DFT results

m-Ni4B3, +2% biaxial strain in the (001) plane, other dimensions held by LDA -> near-Fermi-level density of states (DOS, window half-width ≈ 0.4 eV) 0.432 states/eV per atom, strain energy 12.49 meV per atom, avg. in-plane stress (+ = tension) 11.87 GPa
intermetallic Ru2IrAg (Pmm2), +1% biaxial strain in the (001) plane by LDA -> near-Fermi-level density of states (DOS, window half-width ≈ 0.4 eV) 1.146 states/eV per atom
TaNbO4 (tantalum niobium oxide) (P21/c), -3% uniaxial strain along [100] by r2SCAN -> near-Fermi-level density of states (DOS, window half-width ≈ 0.4 eV) 0.395 states/eV per atom, strain energy 6.371 meV per atom, σ_uniaxial (tensile > 0) -5.396 GPa
TaVN2 (tantalum vanadium nitride) (P3m1) by r2SCAN -> near-Fermi-level density of states (DOS, window half-width ≈ 0.4 eV) 0.537 states/eV per atom
Ti2HfO5 (titanium hafnium oxide) (Cm), +2.4% biaxial strain in the (001) plane, other dimensions held by GFN1-xTB (tight binding) -> near-Fermi-level density of states (DOS, window half-width ≈ 0.4 eV) 0.978 states/eV per atom, strain energy 11.67 meV per atom, avg. in-plane stress (+ = tension) 5.935 GPa
Lu2Ru2GeSi (Pmn21) by PBE -> near-Fermi-level density of states (DOS, window half-width ≈ 0.4 eV) 0.662 states/eV per atom
HfTaMoC3 (hafnium tantalum molybdenum carbide) (P-3m1), -1.5% uniaxial strain along [11-20] by WC -> near-Fermi-level density of states (DOS, window half-width ≈ 0.4 eV) 0.349 states/eV per atom
Ti2V2S7Se (Pm) by r2SCAN+rVV10 -> near-Fermi-level density of states (DOS, window half-width ≈ 0.4 eV) 0.231 states/eV per atom, spin polarization ratio near the Fermi energy -10.96 %, largest single-site spin moment (m_max) 1.021 Bohr magnetons
Te2MoS9 (Cmmm) by PBE -> near-Fermi-level density of states (DOS, window half-width ≈ 0.4 eV) 0.620 states/eV per atom
Ti4GeSi7 (C2), -3% uniaxial strain along [001] by rev-vdW-DF2 -> near-Fermi-level density of states (DOS, window half-width ≈ 0.4 eV) 0.323 states/eV per atom
Ge5C7 (Cm), -0.75% biaxial strain in the (010) plane by GFN1-xTB (tight binding) -> near-Fermi-level density of states (DOS, window half-width ≈ 0.4 eV) 0.170 states/eV per atom
Fe3N4 (iron nitride) (Fd-3m) by PBE -> near-Fermi-level density of states (DOS, window half-width ≈ 0.4 eV) 0.663 states/eV per atom, spin polarization ratio near the Fermi energy -24.47 %, largest single-site spin moment (m_max) 1.314 Bohr magnetons
TiTa4NbC6 (Cm) by PBE -> near-Fermi-level density of states (DOS, window half-width ≈ 0.4 eV) 0.322 states/eV per atom
Fe (iron) (I4/mmm), +2.4% biaxial strain in the (001) plane by r2SCAN -> near-Fermi-level density of states (DOS, window half-width ≈ 0.4 eV) 1.167 states/eV per atom, largest single-site spin moment (m_max) 2.537 Bohr magnetons, strain energy 11.99 meV per atom, avg. in-plane stress (+ = tension) 6.165 GPa [measured: unstrained Fe (fcc, Fm-3m): ordered moment = 0.7 μB (for Fe, metastable fcc phase)]
Mo2SeTe3 (Pm), +1% biaxial strain in the (001) plane by LDA -> near-Fermi-level density of states (DOS, window half-width ≈ 0.4 eV) 0.361 states/eV per atom, strain energy 2.519 meV per atom, avg. in-plane stress (+ = tension) 1.647 GPa
In3Cu5O4 (indium copper oxide) (Cm), at 6 GPa by PBE (remark: doubtful) -> near-Fermi-level density of states (DOS, window half-width ≈ 0.4 eV) 0.180 states/eV per atom
ZrTa2C3 (zirconium tantalum carbide) (P-3m1) by PBEsol -> near-Fermi-level density of states (DOS, window half-width ≈ 0.4 eV) 0.280 states/eV per atom
Nb4C3N (Pmm2) by rev-vdW-DF2 -> near-Fermi-level density of states (DOS, window half-width ≈ 0.4 eV) 0.654 states/eV per atom
Ge2Au2Te5 (P-3m1), P-3m1 order with 0% unlike pairs by r2SCAN -> near-Fermi-level density of states (DOS, window half-width ≈ 0.4 eV) 0.503 states/eV per atom
ZnSn5O6 (zinc tin oxide) (Pm), at 2.5 GPa by PBE+D3(BJ) -> near-Fermi-level density of states (DOS, window half-width ≈ 0.4 eV) 0.082 states/eV per atom
W3MoGeSi7 (Pm), -2% biaxial strain in the (010) plane by vdW-DF-cx -> near-Fermi-level density of states (DOS, window half-width ≈ 0.4 eV) 0.121 states/eV per atom
InB5As2Sb4 (P3m1) by WC -> near-Fermi-level density of states (DOS, window half-width ≈ 0.4 eV) 0.104 states/eV per atom
Li2CaSi (lithium calcium silicide) (P4/mmm), P4/mmm order with 33% unlike pairs by TPSS (remark: doubtful) -> near-Fermi-level density of states (DOS, window half-width ≈ 0.4 eV) 0.515 states/eV per atom
RuCo3Si8 (ruthenium cobalt silicide) (C2/m), at 6 GPa by PBE -> near-Fermi-level density of states (DOS, window half-width ≈ 0.4 eV) 0.387 states/eV per atom
TiMo2ReS8 (titanium molybdenum rhenium sulfide) (Pmm2), +1% biaxial strain in the (010) plane by r2SCAN+SOC -> near-Fermi-level density of states (DOS, window half-width ≈ 0.4 eV) 0.396 states/eV per atom
TaNb3V2N6 (tantalum niobium vanadium nitride) (P3m1), +1.5% biaxial strain in the (0001) plane by r2SCAN -> near-Fermi-level density of states (DOS, window half-width ≈ 0.4 eV) 0.164 states/eV per atom, strain energy 10.29 meV per atom, avg. in-plane stress (+ = tension) 10.89 GPa
NbVW2Ge4Si4 (Pmmm), +4.5% shear strain between [010] and [100] by PBE -> near-Fermi-level density of states (DOS, window half-width ≈ 0.4 eV) 0.309 states/eV per atom, strain energy 5.891 meV per atom, τ_shear 3.346 GPa
intermetallic WMo7Ir5Pt3 (Pm), +2% uniaxial strain along [001], other dimensions held by PBE -> near-Fermi-level density of states (DOS, window half-width ≈ 0.4 eV) 0.615 states/eV per atom
HfTiSi2 (hafnium titanium silicide) (Pmm2) by r2SCAN -> near-Fermi-level density of states (DOS, window half-width ≈ 0.4 eV) 0.426 states/eV per atom
SnPbGeSi (Pmm2), +1.5% biaxial strain in the (001) plane by PBEsol -> near-Fermi-level density of states (DOS, window half-width ≈ 0.4 eV) 0.108 states/eV per atom, strain energy 2.975 meV per atom, avg. in-plane stress (+ = tension) 1.119 GPa
WMoN2 (tungsten molybdenum nitride) (P3m1), +1% biaxial strain in the (0001) plane by r2SCAN -> near-Fermi-level density of states (DOS, window half-width ≈ 0.4 eV) 0.367 states/eV per atom, strain energy 4.590 meV per atom, avg. in-plane stress (+ = tension) 7.389 GPa
Os2B3C (Pmn21), at 12 GPa by r2SCAN -> near-Fermi-level density of states (DOS, window half-width ≈ 0.4 eV) 0.341 states/eV per atom